Computed values

At the HISS level, the (110) surface of MgNbRuAl [F-43m] (13.3 Å film) (remark: doubtful: it includes the strain energy of another functional's geometry) shows a surface energy γ of 2.23 J/m^2.
According to PET-MAD-S 1.6 (machine-learned potential), the AgLaF₄(101) surface [#123] (6.6 Å thin film) has a surface energy γ of 0.46 J/m^2.
According to r2SCAN+SOC, the Sc₄BBrCl₄(010) surface [#12] (5.3 Å thin film) (remark: doubtful: it includes the strain energy of another functional's geometry) has a surface energy γ of 1.02 J/m^2.
According to r2SCAN+D3(BJ), the (010) surface of Rh2B [Pnma] (5.7 Å film) has a surface energy γ of 2.47 J/m^2.
At the HSE06 level, the (11-20) surface of HfTi2C2N [P3m1] (9.3 Å film) (remark: doubtful: it includes the strain energy of another functional's geometry) shows a surface energy γ of 3.63 J/m^2.
At the r2SCAN level, the W₅NbTa₂(100) surface [#139] (6.8 Å thin film) shows a surface energy γ of 3.31 J/m^2.
According to optPBE-vdW, the Cu₅Au₄Ni(110) surface [#123] (6.2 Å thin film) (remark: doubtful: it includes the strain energy of another functional's geometry) has a surface energy γ of 1.28 J/m^2.
At the r2SCAN level, the Zr₆GeBi₂(101̄0) surface [#189] (6.6 Å thin film) shows a surface energy γ of 1.33 J/m^2.
At the PET-MAD-S 1.6 (machine-learned potential) level, the WFr₂OCl₅(100) surface [#107] (14.3 Å thin film) shows a surface energy γ of 0.19 J/m^2.
At the HSE06 level, the ScTeSe(010) surface [#63] (7.2 Å thin film) (remark: doubtful: it includes the strain energy of another functional's geometry) shows a surface energy γ of 0.78 J/m^2.
At the HSE06 level, the IrPTe(010) surface [#29] (12.1 Å thin film) shows a surface energy γ of 0.91 J/m^2.
At the r2SCAN+rVV10+SOC level, the CdMg₅S₆(010) surface [#12] (16.6 Å thin film) (remark: doubtful: it includes the strain energy of another functional's geometry) shows a surface energy γ of 1.16 J/m^2.